Within r2SCAN+D3(BJ), Mo3ReS4Te4 in Pm, #6 (at 1 GPa) is found to have a maximum distance from S to its first-shell neighbors of 2.596 angstrom and a ΔV/V0 of -2.135 %.

Within r2SCAN+D3(BJ), demicheleite-(Br) (BiSBr) (+2.4% uniaxial strain along [010]) is found to have a maximum distance from S to its first-shell neighbors of 2.742 angstrom and a mean transverse strain ε_trans of -0.887 %.

Mg3HgSTe3 in Pmm2, #25 (+1% uniaxial strain along [100]) was studied in DFT (PBEsol), where its maximum distance from S to its first-shell neighbors equals 2.642 angstrom and its mean transverse strain ε_trans equals -0.349 %.

Within PBE+D3(BJ), WMo3S5Se3 in Cm, #8 (-1.5% biaxial strain in the (100) plane) is found to have a maximum distance from S to its first-shell neighbors of 2.402 angstrom and a strain perpendicular to the (100) plane of 0.552 %.

Within DFT (r2SCAN), Ge2In2STe4 in Cm, #8 (at 2 GPa) is found to have a maximum distance from S to its first-shell neighbors of 3.034 angstrom and a ΔV/V0 of -7.990 %.

Within DFT (PBEsol), BaCoSO in Cmcm, #63 (+0.75% uniaxial strain along [010]) is found to have a maximum distance from S to its first-shell neighbors of 2.263 angstrom and a mean transverse strain ε_trans of -0.254 %.

TaMo2ReS8 in Pmm2, #25 was studied in PBE+D3(BJ), where its maximum distance from S to its first-shell neighbors equals 2.446 angstrom.

TaMo3S6Se2 in Pm, #6 (+1% biaxial strain in the (001) plane) was studied in PBE+D3(BJ), where its maximum distance from S to its first-shell neighbors equals 2.439 angstrom and its strain perpendicular to the (001) plane equals -0.303 %.

Hf4SSe6Te in Pm, #6 (-1.2% biaxial strain in the (001) plane) was studied in PBE+D3(BJ), where its maximum distance from S to its first-shell neighbors equals 2.535 angstrom and its strain perpendicular to the (001) plane equals 0.469 %.

Within DFT (PBE), Na2LiS3 in Amm2, #38 (at 4.5 GPa) is found to have a maximum distance from S to its first-shell neighbors of 2.175 angstrom and a ΔV/V0 of -11.49 %.

Within PBE+D3(BJ), W3MoS2Te6 in Pm, #6 (at 2 GPa) is found to have a maximum distance from S to its first-shell neighbors of 2.408 angstrom and a ΔV/V0 of -3.808 %.

Within DFT (r2SCAN), Ge4SSe7 in C2, #5 (+1.5% biaxial strain in the (010) plane) is found to have a maximum distance from S to its first-shell neighbors of 2.251 angstrom and a strain perpendicular to the (010) plane of -0.802 %.

Within PBE+D3(BJ), Sb2SSeI2 in Pmn21, #31 is found to have a maximum distance from S to its first-shell neighbors of 2.697 angstrom.

Within DFT (PBE), MnS2 in Pnnm, #58 (+3% biaxial strain in the (001) plane) is found to have a maximum distance from S to its first-shell neighbors of 2.476 angstrom and a strain perpendicular to the (001) plane of -1.174 %.

Within PBE+D3(BJ), ZrPtS4 in P2/m, #10 (-1% biaxial strain in the (100) plane) is found to have a maximum distance from S to its first-shell neighbors of 2.546 angstrom and a strain perpendicular to the (100) plane of 0.823 %.

Within rev-vdW-DF2, WMo3S2Te6 in Imm2, #44 is found to have a maximum distance from S to its first-shell neighbors of 2.455 angstrom.